DFT results

1. tin substituting for a single rhodium atom 0.5 Å beneath the silicon-terminated (011) surface of RhSi in the MnP structure, c > a > b cell setting, Sn does not stay on the site when relaxed: rev-vdW-DF2 height of Sn above the clean surface's top atoms 0.87 Å, displacement of Sn from the lattice site 1.50 Å, distance from Sn to the nearest Rh 2.74 Å, distance from Sn to the nearest Si 2.78 Å, Bader charge of Sn 0.47 e, largest displacement of a host atom 0.26 Å
2. Sn_Ru in RuSi(110) (CsCl type, Ru/Si termination, depth 2.2 Å): rev-vdW-DF2 (remark: metastable, as a structure with a displaced host atom lies over 1 eV lower) height of Sn above the clean surface's top atoms -1.97 Å, displacement of Sn from the lattice site 0.23 Å, distance from Sn to the nearest Ru 2.68 Å, distance from Sn to the nearest Si 2.69 Å, Bader charge of Sn 0.49 e, largest displacement of a host atom 0.55 Å
3. single Sn-for-Ir substitution 2.3 Å under the mixed Al–Ir termination of IrAl(110): rev-vdW-DF2 height of Sn above the clean surface's top atoms -1.97 Å, displacement of Sn from the lattice site 0.37 Å, distance from Sn to the nearest Ir 2.75 Å, distance from Sn to the nearest Al 2.77 Å, Bader charge of Sn 0.15 e, largest displacement of a host atom 0.46 Å
4. single Sn_Si defect 4.4 Å beneath the Si-terminated (111) surface of C54-TiSi₂, axis convention a < b < c: rev-vdW-DF2 (remark: the clean surface is partly reconstructed) height of Sn above the clean surface's top atoms -4.32 Å, displacement of Sn from the lattice site 0.07 Å, distance from Sn to the nearest Si 2.61 Å, distance from Sn to the nearest Ti 2.65 Å, Bader charge of Sn -0.28 e, largest displacement of a host atom 0.22 Å